A sheet of SnGeSSe was studied in SCAN (remark: doubtful), where its CBM depth below vacuum equals 3.8 eV.
Within PET-OMat-S+D3(BJ) (machine-learned potential), ordered Zr0.25Hf0.75O2 (C222, no. 21) (+2% biaxial strain in the (010) plane, other dimensions held) is found to have a total energy per atom referenced to zero strain of 15.53 meV/atom and a mean in-plane stress σ_∥ (positive = tensile) of 8.363 GPa.
HfNbCN (P3m1, no. 156) was studied in LDA, where its DOS within ~0.2 eV of E_F equals 0.178 states/eV per atom and its ⟨v_F⟩ equals 4.687 10⁵ m/s.
NbS2 (P-3m1, no. 164) (+2% biaxial strain in the (0001) plane) was studied in PBE+D3(BJ), where its lowest Γ-point phonon frequency excluding acoustic modes (imaginary reported as negative) equals 218.6 cm⁻¹.
K2TaNbO6 (R3m, no. 160) (+4.5% biaxial strain in the (0001) plane) was studied in HSE06, where its calculated electronic band gap equals 4.0 eV. In experiments on unstrained KTa0.5Nb0.5O3 (alloy), the band gap is 3.6 eV.
Within PBEsol, Na3Ba3BiP2 (P-6, no. 174) (+3.6% shear strain between [0001] and [11-20]) is found to have a mean nearest-neighbour distance of 3.132 Å, a d_min(P–first shell) of 2.996 Å and a longest P–neighbour distance in the first coordination sphere of 3.430 Å.
Within PBE+D3(BJ), AlCl3 (C2/m, no. 12) (-1.5% biaxial strain in the (001) plane) is found to have a longest Cl–neighbour distance in the first coordination sphere of 2.320 Å and a strain along the (001) plane normal of 0.400 %.
Ti3Co2NiSi3 (Amm2, no. 38) (+3% uniaxial strain along [100], other dimensions held) was studied in PBEsol, where its DOS within ~0.2 eV of E_F equals 0.745 states/eV per atom and its uniaxial stress σ (positive in tension) equals 8.544 GPa.